According to r2SCAN ΔSCF on r2SCAN+rVV10 geometries, a surface Ti atom (bonded to 5 O, and to N of the adsorbate; 1.5 Å below the adsorbate-free surface's top heavy atom) beside intact adsorbed NEt3 on surface-hydroxylated anatase TiO<sub>2</sub>(001) (4.7 OH_t/nm²) (adsorption density 0.78 nm⁻²) (remark: the real surface's full reconstruction is left out; at best metastable, as a reacted form is lower; less sure for a transition metal in a compound) has a ΔBE(Ti 2p3/2) vs. the substrate peak of -0.16 eV, an initial-state contribution to the Ti 2p3/2 core-level shift relative to the substrate peak of -0.18 eV and a core-hole screening contribution to the Ti 2p3/2 BE shift relative to the substrate signal of 0.02 eV.